Formula, Symmetry, System, Theory, Remark, Result, experimental value
Ba2HfSe4, I4/mmm, "(100) surface, 5.1 Å film", DFT-HSE06, -, nearest-neighbor distance averaged over all atoms 2.757 Å; slab thickness between the outermost nuclei 3.589 Å; shortest nearest-neighbor distance 2.517 Å, -
GeSiC, "Cm, monoclinic", "(010) facet, 6.6 Å film", DFT-PBEsol, -, DOS near EF (about ±0.2 eV) 0.264 states/eV per atom, -
Ni7Cu2, P-62m, -, BEEF-vdW, -, DOS near EF (about ±0.2 eV) 1.562 states/eV per atom; DOS spin polarization near EF -77.55 %; highest spin magnetic moment among all atomic sites 0.656 Bohr magnetons, -
PdZrWSe6, -, "neutral W_Se (site 3 of 6) in a sheet, 27-atom cell, from the pure elements", DFT (LDA), doubtful: it includes the strain energy of another functional's geometry, defect formation energy 3.08 eV, -
La5FeAg2, "Pbam, orthorhombic", -, DFT-r2SCAN, -, DOS near EF (about ±0.4 eV) 1.087 states/eV per atom, -
Heusler NbCo2Al, "Fm-3m, cubic", "(110) facet, 4.2 Å film", DFT-PBEsol, -, workfunction 4.44 eV, -
ordered In0.25Al0.75P, "Pmm2, orthorhombic", -, GFN1-xTB (tight binding), -, Debye temperature ΘD from the average sound velocity 392.4 K, -
Rh6BSn4, "P63/mmc, hexagonal", -, DFT-PBEsol, -, DOS near EF (about ±0.4 eV) 0.281 states/eV per atom, -
Sn2PO4Cl, "Ama2, orthorhombic", -, DFT-HSE06, -, calculated maximum gap around the Fermi energy 3.540 eV; calculated energy gap between occupied and unoccupied states 3.540 eV, -
NbWS4, "R3m, rhombohedral", "neutral V_S (site 7 of 8), 36-atom cell, from the pure elements", DFT-r2SCAN, doubtful: it includes the strain energy of another functional's geometry, defect formation energy 3.58 eV, -
Be2H3BO5, "P1, triclinic", "isolated sheet, 2 layers", DFT (LDA), doubtful, workfunction 2.51 eV, -
Rb2CoO3, "Cmce, orthorhombic", "(110) facet, 7.8 Å film", DFT-HSE06, not the ground state, magnetic moment per atom 0.50 μB/atom, -
Hf3S2SeTe3, R3, "sheet, 4 layers", rev-vdW-DF2, doubtful, workfunction 4.88 eV, -
AuSn5P4, I4/mmm, -, DFT-r2SCAN, -, B0 79 GPa, -
Pd3CuO6, "R3, rhombohedral", "neutral V_Cu, 40-atom cell", DFT-r2SCAN, -, average outward relaxation of the first-neighbor shell around the defect 0.056 Å; largest atomic shift in the host crystal 0.090 Å, -
Pd3Se2, "R3, rhombohedral", "Br_Se, 1 in 14", MACE-MPA-0 (machine-learned potential), -, substitution energy 0.66 eV, -
Y2Pt4InGa3, "P-4m2, tetragonal", "neutral Y_Ga (8-fold site), 30-atom cell, from the pure elements", DFT-HSE06, doubtful: it includes the strain energy of another functional's geometry, defect formation energy 0.15 eV, -
ordered In0.2Al0.8P, "I-4, tetragonal", "(100) facet, 17.5 Å film", r2SCAN+D3(BJ)-ATM, -, ionization potential (IP) 5.24 eV, -
In2TeS4, "I4/m, tetragonal", "(100) facet, 14.5 Å film", DFT-HSE06, -, calculated Eg (direct) 2.454 eV, -
RhPt8Pd2, "C2/m, monoclinic", "(100) facet, 20.3 Å film", r2SCAN+SOC, doubtful: it includes the strain energy of another functional's geometry, surface energy γ 1.94 J m⁻², -
SrMgPdSi2, "I-4m2, tetragonal", "neutral Pd_Si, 25-atom cell", WC, -, DOS near EF (about ±0.4 eV) 0.394 states/eV per atom, -
NdRhSi3, "I4mm, tetragonal", "(100) facet, 4.2 Å film", DFT-PBEsol, -, workfunction 4.25 eV, -
delafossite YCuO2, "R-3m, rhombohedral", "Si_O, 1 in 14", DFT-HSE06, -, calculated maximum gap around the Fermi energy 1.654 eV; calculated energy gap between occupied and unoccupied states 1.654 eV; total spin moment per cell 2 Bohr magnetons; highest spin magnetic moment among all atomic sites 0.382 Bohr magnetons, undoped YCuO2 (phase not stated): optical gap 3.5 eV
Rh3Ga, Pm-3m, -, PBEsol+DMFT, -, calculated energy band gap 0.00 eV, -